Calculated properties

DFT (r2SCAN) run on Sn3Ge7 (I-4m2), V_Ge⁰ center (site 4 of 4), 30-atom host supercell, Ge-rich regime finished: E_f = 0.90 eV